compound; case; functional; remark; ε(0/-1) − E_VBM, a-InGa₃Zn₂O₈ [eV]; E_CBM(a-InGa₃Zn₂O₈) − ε(0/-1) [eV]; ε(0/-1) − E_VBM, a-Al₂O₃ [eV]; E_CBM(a-Al₂O₃) − ε(0/-1) [eV]
oxygen interstitial near the heterointerface of an amorphous Al₂O₃ film on amorphous InGa₃Zn₂O₈; 1.2 Å into the amorphous Al2O3 from interface 2, bonded to 1 Ga + 1 O + 1 Zn at charge +2, bonded to 2 Al + 1 Zn at charge -2; HSE06; "one site in one model; a metastable level; the glass itself may hold the carrier; not converged with the cell's size; this method missed its lab check"; 2.54; 0.32; 2.19; 3.25